r²SCAN predicts that PdCrS4 (P2/m) (remark: doubtful: it includes the strain energy of another functional's geometry) has a formation energy of -0.48 eV per atom. PBEsol gives MgF2 (Cmce) a calculated band gap of 6.80 eV. When MgF2 (P42/mnm) is measured, the optical gap is 11.8 eV (single crystal).